Computed values

cubic YScNiZn [F-43m, #216] by r2SCAN meta-GGA => optical absorption per unit volume of a small spherical particle in water between 400 and 700 nm 22 μm²/μm³, optical absorption per unit volume of a small spherical particle in water between 700 and 1350 nm 11 μm²/μm³
Rb3SrIn3I8 [R-3m] by r2SCAN+rVV10 => E_hull 50 meV atom⁻¹, E_coh per atom 2.84 eV/atom, density 3.97 g/cc, SOC-corrected formation energy -1.222 eV/atom
MgIn2Sn [P4mm] by r2SCAN meta-GGA => reflectance at 450 nm 88 %, reflectance at 550 nm 88 %, reflectance at 633 nm 87 %, reflectance at 650 nm 87 %
monoclinic SrPt8P2 [C2/m, #12] by r2SCAN meta-GGA => mean imaginary part of the interband dielectric function from 800 to 2500 nm 43
trigonal CsNaSnF6 [P312, #149] by r2SCAN meta-GGA => Sn–F nearest-neighbor distance 1.98 Å, Na–F nearest-neighbor distance 2.31 Å, Cs–F nearest-neighbor distance 3.01 Å
ZrSiTe4 [Cmc21] by r2SCAN+rVV10 => average Bader volume per Zr atom 14.7 Å^3, average Bader volume per Si atom 17.9 Å^3, average Bader volume per Te atom 35.8 Å^3
tetragonal EuOsIrSi2 [I-4m2, #119] by r2SCAN meta-GGA => density of states at the Fermi energy 0.62 per eV per atom
BaZn2SnSi [I4mm], 119Sn Mössbauer spectrum by r2SCAN meta-GGA => δ_IS (Sn, rel. to CaSnO3 or SnO2) 1.83 mm/s, Sn Mössbauer ΔE_Q -0.83 mm/s, Sn-site V_zz 10.1 ×10²¹ V/m², asymmetry parameter of the electric field gradient at Sn 0.00
monoclinic Cs3UF6 [C2/m, #12] by r2SCAN+U => U–F nearest-neighbor distance 2.33 Å, Cs–F nearest-neighbor distance 2.91 Å
monoclinic Ba2CaB2S6 [C2/m, #12] by r2SCAN meta-GGA => energy separation ΔE to the next valence band 0.00 eV
tetragonal La2WC2 [P42/mnm, #136] by r2SCAN meta-GGA => Re(ε) at 633 nm 2.4, imaginary part of the dielectric function at 633 nm 19
SrSeO4 [Cmcm] by r2SCAN meta-GGA => average Bader volume per Sr atom 17.1 Å^3, average Bader volume per Se atom 8.2 Å^3, average Bader volume per O atom 17.4 Å^3